First-principles data

- Ni4TiHf3Si4 (P-43m): rSCAN (remark: doubtful: it includes the strain energy of another functional's geometry) formation enthalpy -0.83 eV per atom
- Ga3In3N3PAs2 (P1): r2SCAN formation enthalpy -0.05 eV per atom
- PtPd3Se8 (R-3): PBEsol formation enthalpy -0.29 eV per atom
- ZrHf3C2N2 (R3m): HSE06 (remark: doubtful: it includes the strain energy of another functional's geometry) formation enthalpy -1.49 eV per atom
- Sr3Bi2 (R-3): PBEsol formation enthalpy -0.94 eV per atom
- AgBiF4 (P4/mmm): PBEsol formation enthalpy -1.89 eV per atom
- PdIrLa2 (P4/mmm): PET-OMAD-S (machine-learned potential) formation enthalpy -0.76 eV per atom
- Pb2Ge8Se3STe6 (Cm): PBEsol formation enthalpy -0.20 eV per atom
- CaRb2Br4 (C2/m): LDA (remark: doubtful: it includes the strain energy of another functional's geometry) formation enthalpy -2.14 eV per atom
- CdZnCa2AsP (Pm): MACE-MPA-0 (machine-learned potential) formation enthalpy -0.70 eV per atom
- Ti3Sc5N8 (R-3m): PBEsol formation enthalpy -2.03 eV per atom
- IrTiSi (P-62m): PET-MAD-S 1.6 (machine-learned potential) formation enthalpy -1.08 eV per atom